We ran HSE06-D3(BJ) on r²SCAN+rVV10 geometries on one H2 molecule on free-standing monolayer h-BN with a divacancy (dissociated and chemisorbed) (remark: bonds of the sheet break open; one such state, which may not be the lowest) and found that its calculated gap between the filled and empty levels at Γ (in a periodic sheet of 70 atoms) is 3.71 eV.
When one H2 molecule on free-standing monolayer 1H-WS2 with one S vacancy in the upper face (in its physisorption well on the upper side) is calculated with HSE06-D3(BJ) on r²SCAN+rVV10 geometries (remark: the molecule can also react with the sheet), the calculated gap between the filled and empty levels at Γ (in a periodic sheet of 80 atoms) is 1.93 eV.
When one H2S molecule on free-standing pristine hexagonal bilayer SiO2 (in its physisorption well) is calculated with HSE06-D3(BJ) on r²SCAN+rVV10 geometries, the calculated gap between the filled and empty levels at Γ (in a periodic sheet of 84 atoms) is 4.97 eV.
We ran r²SCAN+rVV10 on one Ne atom on free-standing monolayer h-BN with a divacancy (in its physisorption well) and found that its calculated gap between the filled and empty levels at Γ (in a periodic sheet of 70 atoms) is 2.36 eV.
We ran HSE06-D3(BJ) on r²SCAN+rVV10 geometries on one helium atom on defect-free free-standing single-layer hexagonal BN (at the transition state for passing through) and found that its calculated gap between the filled and empty levels at Γ (in a periodic sheet of 72 atoms) is 5.63 eV.
When one B atom on defective freestanding ML h-BN (single V_N) (the relaxed defect's two sides differ, and one is called the upper, at the transition state for passing through) is calculated with HSE06-D3(BJ) on r²SCAN+rVV10 geometries (remark: changing places with one of the sheet's atoms may be far easier), the calculated gap between the filled and empty levels at Γ (in a periodic sheet of 71 atoms) is 2.86 eV.
We ran r²SCAN+rVV10 on one Si atom on free-standing monolayer h-BN with a single N vacancy (the relaxed defect's two sides differ, and one is called the upper, where it lands from above) and found that its calculated gap between the filled and empty levels at Γ (in a periodic sheet of 71 atoms) is 1.53 eV.
When one He atom on free-standing pristine monolayer 1T-HfS2 (at the transition state for passing through) is calculated with HSE06-D3(BJ) on r²SCAN+rVV10 geometries (remark: bonds of the sheet break open), the calculated gap between the filled and empty levels at Γ (in a periodic sheet of 48 atoms) is 2.23 eV.
We ran HSE06-D3(BJ) on r²SCAN+rVV10 geometries on free-standing monolayer 1H-MoS2 with O in place of one S of the upper face (in a periodic sheet of 81 atoms) and found that its calculated gap between the filled and empty levels at Γ is 2.12 eV.
When one Ar atom on free-standing monolayer h-BN with a six-atom hole (one ring) whose 6 rim atoms each carry one H (at the transition state for passing through) is calculated with HSE06-D3(BJ) on r²SCAN+rVV10 geometries, the calculated gap between the filled and empty levels at Γ (in a periodic sheet of 72 atoms) is 5.64 eV.
We ran HSE06-D3(BJ) on r²SCAN+rVV10 geometries on one Kr atom on free-standing monolayer h-BN with a six-atom hole (one ring) whose 6 rim atoms each carry one H (in its physisorption well) and found that its calculated gap between the filled and empty levels at Γ (in a periodic sheet of 72 atoms) is 5.67 eV.
We ran HSE06-D3(BJ) on r²SCAN+rVV10 geometries on one H2 molecule on free-standing pristine monolayer 1H-MoSe2 (in its physisorption well) and found that its calculated gap between the filled and empty levels at Γ (in a periodic sheet of 81 atoms) is 1.92 eV.
We ran HSE06-D3(BJ) on r²SCAN+rVV10 geometries on free-standing monolayer 1H-WSe2 with one Se vacancy in the upper face (in a periodic sheet of 80 atoms) and found that its calculated gap between the filled and empty levels at Γ is 1.74 eV.
When one S atom on free-standing monolayer h-BN with a single N vacancy (the relaxed defect's two sides differ, and one is called the upper, where it lands from above) is calculated with r²SCAN+rVV10, the calculated gap between the filled and empty levels at Γ (in a periodic sheet of 71 atoms) is 1.13 eV.
When one He atom on free-standing pristine monolayer InSe (in its well within the opening) is calculated with HSE06-D3(BJ) on r²SCAN+rVV10 geometries, the calculated gap between the filled and empty levels at Γ (in a periodic sheet of 64 atoms) is 2.38 eV.
When a single Ne atom on a pristine freestanding 1H-MoS$_2$ monolayer (in its physisorption well) is calculated with HSE06-D3(BJ) on r²SCAN+rVV10 geometries, the calculated gap between the filled and empty levels at Γ (in a periodic sheet of 81 atoms) is 2.17 eV.
We ran HSE06-D3(BJ) on r²SCAN+rVV10 geometries on one Ne atom on free-standing pristine monolayer 1T-HfS2 (in its physisorption well) and found that its calculated gap between the filled and empty levels at Γ (in a periodic sheet of 48 atoms) is 2.14 eV.
We ran HSE06-D3(BJ) on r²SCAN+rVV10 geometries on one Xe atom on free-standing monolayer h-BN with a six-atom hole (one ring) whose 6 rim atoms each carry one H (at the transition state for passing through) and found that its calculated gap between the filled and empty levels at Γ (in a periodic sheet of 72 atoms) is 5.54 eV.
When one P atom on defective freestanding ML h-BN (single V_N) (the relaxed defect's two sides differ, and one is called the upper, at the transition state for passing through) is calculated with HSE06-D3(BJ) on r²SCAN+rVV10 geometries, the calculated gap between the filled and empty levels at Γ (in a periodic sheet of 71 atoms) is 4.69 eV.